Calculated properties

PBE run on ReAl₆ [Cmcm], uniaxially strained by +2.4% along [100] finished: average volume per atom = 17 Å³/atom
PET-OMAD-S (machine-learned potential) run on B₂NP [R3m], (0001) biaxial strain, ε = -1.6% (remark: without LO-TO splitting) finished: highest Γ-point phonon frequency = 1000 cm^-1
PBE run on CoPtNi₂ [P2/m] finished: magnetic moment = 0.9 μB/atom
r²SCAN run on GeScSbSe₂Te₂ [I4̄m2], uniaxially strained by +1.2% along [001] (remark: doubtful) finished: DOS within ~0.2 eV of EF = 0.112 states/eV per atom
PBEsol run on Sr₂HfTiO₆ [P4/mmm], pressurized to 3 GPa finished: average volume per atom = 13 Å³/atom
PBE run on Cu₂InAlO₄ [C2/m], uniaxially strained by +1% along [100] finished: average volume per atom = 12 Å³/atom
PBE+D3(BJ) run on 1T-PtSe2 [P-3m1], +0.5% biaxial strain in the (0001) plane finished: calculated electronic band gap = 0.0 eV; vs measured: PtSe2 (1T, P-3m1): band gap 0.62 eV (film, bilayer, scanning tunneling spectroscopy)
vdW-DF2 run on RuNiBi₂ [P3̄m1], (0001) biaxial strain, ε = -0.8% finished: DOS within ~0.2 eV of EF = 0.882 states/eV per atom, strain-induced change in total energy = 0.901 meV per atom, ⟨σ∥⟩ (tension positive) = -0.870 GPa
PBEsol run on Pt5NiSi3 [Amm2] finished: average volume per atom = 14 Å³/atom
r²SCAN run on TiNbO₄ [I4̄m2] finished: E_f = -3.0 eV per atom
LDA run on CdMnSe₂ [Cm] (remark: doubtful) finished: direction-averaged hole mass mh (harmonic mean) = 0.368 m_e
PW91 run on AgCu₂Sn [F4̄3m], pressurized to 8 GPa finished: DOS within ~0.2 eV of EF = 0.213 states/eV per atom, mean carrier speed at the Fermi energy = 12.39 10⁵ m/s
PBE run on delafossite CuAlO₂ [R3̄m], (0001) biaxial strain, ε = +2.4% finished: perpendicular strain ε⊥ along the (0001) normal = -0.756 %
PBE run on ZrTiN₂ [P4/mmm], uniaxially strained by +0.5% along [001] finished: mean lateral strain ε_lat = -0.101 %
PET-MAD-S 1.6 (machine-learned potential) run on Ba₂Zr₆BCl₁₇ [I4/m], ε_biax = +2.4% in the (110) plane, all other strains zero finished: strain-induced change in total energy = 4.914 meV per atom, ⟨σ∥⟩ (tension positive) = 1.188 GPa
r²SCAN run on Na₂Cu₂TeO₆ [C2/m], uniaxially strained by +1.5% along [001] finished: magnetic moment = 0.0 μB/atom